With r²SCAN+rVV10, we obtain for CuHg₂GaTe₄ (space group #82) a density of 7.11 g/cm³, an energy above competing phases of 0 meV/atom and a cohesive energy of 2.57 eV/atom.

Calculations on LiAuAl₂ (space group #216) with r²SCAN yield a density of 6.98 g/cm³, a cohesive energy of 3.34 eV/atom and a states at Fermi level of 0.241 per eV per atom.

Calculations on Ca₂Cu₉Au (space group #71) with r²SCAN yield a density of 7.70 g/cm³, an energy above competing phases of 25 meV/atom, a cohesive energy of 3.72 eV/atom and a states at Fermi level of 0.35 per eV per atom.

With r²SCAN, we obtain for BaAuO₂ (space group #123) a density of 8.97 g/cm³.

Calculations on CaNiIn₂ (space group #63) with r²SCAN yield a density of 6.40 g/cm³, an energy above competing phases of 2 meV/atom, a cohesive energy of 3.33 eV/atom and a states at Fermi level of 0.46 per eV per atom.

Calculations on TmIrTe (space group F-43m) with r²SCAN+rVV10 yield a density of 12.21 g/cm³, an energy above competing phases of 174 meV/atom and a states at Fermi level of 0.02 per eV per atom.

Calculations on Ti₂Nb₃Cu₂ (space group #139) with r²SCAN yield a density of 7.50 g/cm³, an energy above competing phases of 25 meV/atom, a cohesive energy of 5.26 eV/atom and a states at Fermi level of 0.97 per eV per atom.

Calculations on La₃TiN₄F (space group #140) with r²SCAN yield a density of 6.53 g/cm³, an energy above competing phases of 9 meV/atom and a cohesive energy of 6.11 eV/atom.

Calculations on CsBiO₃ (space group #221) with r²SCAN yield a density of 7.95 g/cm³, an energy above competing phases of 162 meV/atom, a cohesive energy of 3.38 eV/atom and a states at Fermi level of 0.51 per eV per atom.

Calculations on RbNaMgSb (space group #129) with r²SCAN yield a density of 2.55 g/cm³, an energy above competing phases of 115 meV/atom, a cohesive energy of 1.97 eV/atom and a states at Fermi level of 0.24 per eV per atom.

Calculations on Ba2ZnMoO6 (space group Fm-3m) with r²SCAN+U yield a density of 6.62 g/cm³ and an energy above competing phases of -7 meV/atom.

With r²SCAN, we obtain for Mn₂Fe₃Ni₃ (space group #25) a density of 7.82 g/cm³, an energy above competing phases of 51 meV/atom, a cohesive energy of 4.43 eV/atom and a states at Fermi level of 0.60 per eV per atom.

Calculations on In₈AsP₇ (space group #216) with r²SCAN+rVV10 yield a density of 4.87 g/cm³, an energy above competing phases of 2 meV/atom and a cohesive energy of 3.42 eV/atom.

Calculations on MgNiB₈O₁₄ (space group #38) with r²SCAN+U yield a density of 3.63 g/cm³ and an energy above competing phases of 14 meV/atom.

Calculations on PdCu₆Zn (space group #225) with r²SCAN yield a density of 9.42 g/cm³, an energy above competing phases of 70 meV/atom, a cohesive energy of 3.70 eV/atom and a states at Fermi level of 0.28 per eV per atom.

Calculations on Cd₄Te₃Se (space group #215) with r²SCAN+rVV10 yield a density of 5.74 g/cm³, an energy above competing phases of 11 meV/atom and a cohesive energy of 2.50 eV/atom.